Task: estimate the GGA-PBE result for LiAsO<sub>2</sub> in R-3m.
Answer: bulk modulus B<sub>0</sub> 96 GPa

Q: What does PBE+D3(BJ) give for HfSe<sub>2</sub> in P6<sub>3</sub>/mmc?
A: The bulk modulus B<sub>0</sub> is 40 GPa.

Task: estimate the PET-OMat-S (machine-learned potential) result for TaAs in P-6m2.
Answer: bulk modulus B<sub>0</sub> 168 GPa

Task: estimate the PET-OMat-S (machine-learned potential) result for ReW<sub>3</sub> in Immm.
Answer: bulk modulus B<sub>0</sub> 303 GPa

Q: What does LDA give for InGa2P3 in P3m1?
A: The bulk modulus B<sub>0</sub> is 81 GPa.

Task: estimate the PET-MAD-S 1.6+D3(BJ) (machine-learned potential) result for ordered Mg<sub>0.25</sub>Cd<sub>0.25</sub>Zn<sub>0.5</sub>Se in Pm.
Answer: bulk modulus B<sub>0</sub> 56 GPa

Task: estimate the EAM (force field) result for Co<sub>3</sub>Pd in R-3m.
Answer: bulk modulus B<sub>0</sub> 177 GPa

As measured, Se (P3221) has a bulk modulus of 7.9 GPa (298 K, isothermal, crystalline).
Q: What does PBE+D3(BJ) give for trigonal Se in P3<sub>2</sub>21?
A: The bulk modulus B<sub>0</sub> is 29 GPa.

Task: estimate the GGA-PBEsol result for Ru<sub>2</sub>NbTi in P4/mmm.
Answer: bulk modulus B<sub>0</sub> 246 GPa

Task: estimate the GGA-PBEsol result for GaInSe<sub>3</sub> in R32.
Answer: bulk modulus B<sub>0</sub> 68 GPa

Task: estimate the PET-OMat-S (machine-learned potential) result for VGeO<sub>4</sub> in I4<sub>1</sub>md.
Answer: bulk modulus B<sub>0</sub> 220 GPa

Q: What does GFN1-xTB (tight binding) give for ordered W<sub>0.5</sub>Mo<sub>0.5</sub>Se<sub>1.75</sub>Te<sub>0.25</sub> in P3m1?
A: The bulk modulus B<sub>0</sub> is 54 GPa.

Task: estimate the PET-MAD-S 1.6 (machine-learned potential) result for PbSnPt<sub>5</sub> in P4/mmm.
Answer: bulk modulus B<sub>0</sub> 151 GPa

Q: What does GGA-PBEsol give for löllingite (FeAs<sub>2</sub>) (same cell size and shape as RuAs<sub>2</sub>)?
A: The bulk modulus B<sub>0</sub> is 86 GPa.

Q: What does GGA-PBE give for GeZr<sub>3</sub>O<sub>8</sub> in C222?
A: The bulk modulus B<sub>0</sub> is 169 GPa.

Task: estimate the PET-MAD-S 1.6 (machine-learned potential) result for BiMgCaF in P4/nmm.
Answer: bulk modulus B<sub>0</sub> 47 GPa